[PBE0] cubic BaSrFeTaO6 (F-43m) (remark: not the ground state): mean atomic volume = 12.9 Å³ per atom
[DFT (r2SCAN)] rhombohedral double perovskite Ba2BiTaO6, P = 20 GPa: mean atomic volume = 14.1 Å³ per atom
[DFT (LDA)] trigonal SnSeTe (P-3m1): mean atomic volume = 26.1 Å³ per atom
[PET-OMAD-S (machine-learned potential)] Y3Ru2Au (P4/mmm), -1.5% uniaxial strain along [100]: mean atomic volume = 19.9 Å³ per atom
[DFT (LDA)] trigonal CsRb2I3 (P-3m1): mean atomic volume = 45.8 Å³ per atom
[DFT (r2SCAN)] monoclinic MgAg2Al2 (C2/m), biaxial ε∥ = +2.4%, (001) plane: mean atomic volume = 17.7 Å³ per atom
[HISS] tetragonal AlGe2Sb (I-42d), biaxial ε∥ = -0.8%, (001) plane: mean atomic volume = 25.8 Å³ per atom
[DFT (LDA)] monoclinic In2B3As4Sb (Cm): mean atomic volume = 18.9 Å³ per atom
[DFT (r2SCAN)] CaHOBr (P63mc): mean atomic volume = 17.3 Å³ per atom
[DFT (r2SCAN)] orthorhombic Ta2AsP (Pmc21): mean atomic volume = 17.0 Å³ per atom
[mBEEF] tetragonal ScPtPd2 (P4/mmm), P = 10 GPa: mean atomic volume = 14.7 Å³ per atom
[hybrid DFT (HSE06)] K2CaTiS4 (P2/m): mean atomic volume = 23.6 Å³ per atom